Q: What does scalar-relativistic LDA give for a neutral Ar atom interacting with a neutral Pb atom in vacuum (lowest potential curve found, separated-atom asymptote set to zero) (remark: not checked against measurements)?
A: The interaction potential at an internuclear distance of 0.7 Å is 705.5 eV, the interaction potential at an internuclear distance of 0.8 Å is 429.8 eV and the interaction potential at an internuclear distance of 0.9 Å is 272.3 eV.

Q: What does transition-state theory on HSE06-D3(BJ)//r²SCAN+rVV10 (no better than guessing on published processes) give for the initial uptake of SiHCl3 with no inhibitor on bare Si0.5Ge0.5(100), with buckled dimers (p(2×2)) versus amorphous SiO2 with 4.1 OH per nm² (p<sub>precursor</sub> = 10 Pa) (remark: r2SCAN+rVV10 missed its lab check on sticking probabilities; first steps on ideal surfaces, not a film's selectivity; one patch of a glass that a learned potential made; the slab has a lower form; this approach missed its lab check on selectivity)?
A: The log10 of the uptake rate on bare SiGe over that on SiO2 (400 °C) is 4.6, the log10 of the uptake rate on bare SiGe over that on SiO2 (500 °C) is 4.2 and the log10 of the uptake rate on bare SiGe over that on SiO2 (600 °C) is 3.4.